Computed values

crystal, space group, case, method, remark, computed VBM–CBM gap [eV], measured
zircon-type ScAsO4, I41/amd, -, G0W0 with spin-orbit coupling, -, 6.88, -
monoclinic HgSn3SbAs, P21/m, -, r2SCAN+rVV10, -, 0.00, -
orthorhombic ZrCd, Cmcm, -, DFT-PBEsol, -, 0.00, -
clinopyroxene NaInGe2O6, -, -, hybrid DFT (HSE06), -, 4.40, -
monoclinic K3Cu3W2S7, P21, -, hybrid DFT (HSE06), -, 0.65, -
orthorhombic Hf8Tl3Pb3B4Bi2, Pmm2, spin polarisation off, r2SCAN+rVV10, -, 0.00, -
RhTaO4, Pbcn, -, HSEsol, -, 2.16, -
monoclinic AlWO4, C2/m, -, hybrid DFT (HSE06), -, 2.34, -
orthorhombic NiMnF8, P21212, -, r2SCAN+rVV10, -, 1.22, -
rhombohedral K4CdAs2, R-3m, -, r2SCAN+rVV10, -, 0.96, -
rhombohedral Pb16HgZr15O48, R3, -, hybrid DFT (HSE06), -, 2.36, -
monoclinic ScRhZrRuTe2, P21/m, -, DFT (r2SCAN), -, 0.00, -
trigonal Li2MgO2, P-3m1, -, DFT (r2SCAN), -, 5.91, -
cubic Zn3Sn5Ge2P6, I-43m, -, hybrid DFT (HSE06), -, 0.99, -
monoclinic NaSn8Ge22MoTe32, Cm, -, r2SCAN+rVV10, -, 0.00, -
Hg2OCl, P-1, -, r2SCAN+rVV10, -, 1.13, -
triclinic LiMgSn2Ta3WO16, P1, -, hybrid DFT (HSE06), -, 4.20, -
rhombohedral Co2TaAsO6, R-3, -, r2SCAN+U+rVV10, -, 2.74, -
trigonal CuBe2AlO4, P-3m1, -, DFT (r2SCAN), -, 2.70, -
CuGaSiTe4, Pc, -, hybrid DFT (HSE06), -, 1.46, -
rhombohedral KBiO3, R-3, -, hybrid DFT (HSE06), -, 2.70, KBiO3 (phase not stated): band gap 2.04 eV
tetragonal InPO4, I41/amd, -, hybrid DFT (HSE06), -, 5.14, InPO4 (Cmcm): band gap 3.8 eV
triclinic CsTaWO5F2, P1, -, r2SCAN+rVV10, -, 3.16, -
triclinic K16Cd8OTe15, P-1, -, r2SCAN+rVV10, -, 2.21, -
Cd3Ga2Ge3O12, Ia-3d, -, hybrid DFT (HSE06), -, 3.74, -
Sr3LuScO6, Cmcm, -, hybrid DFT (HSE06), -, 4.33, -
triclinic Ba4IrO7, P-1, -, hybrid DFT (HSE06), -, 2.19, -
monoclinic Cs12Ag6Bi5AuCl36, C2/m, -, HSEsol, -, 0.97, -
monoclinic LaYO3, C2/m, -, DFT-PBEsol, -, 3.78, -
Sr2TbMoO6, C2/m, -, r2SCAN+U, 4f levels left out, 1.12, -
trigonal Zn2SI2, P3m1, -, hybrid DFT (HSE06), -, 1.07, -
monoclinic KYHfTiO6, P21/c, -, hybrid DFT (HSE06), -, 4.58, -